B-Ta₂O₅, Ge_{Ta} defect by DD-RSH-CAM (remark: this charge state isn't settled) => displacement of the Ge atom from the lattice site (charge +1) 0.32 Å